## rhombohedral NaNpS$_2$ (R-3m)
r2SCAN results
magnetic moment: 1.00 μB/atom

## triclinic Ti$_4$O$_7$ (tetratitanium heptoxide) (P-1)
HSE06+D3 results
magnetic moment: 0.09 μB/atom

## Ba2As (Fm-3m)
r²SCAN+rVV10 results
magnetic moment: 0.00 μB/atom

## Ca5Ge2As (I4/mcm)
r2SCAN results
magnetic moment: 0.00 μB/atom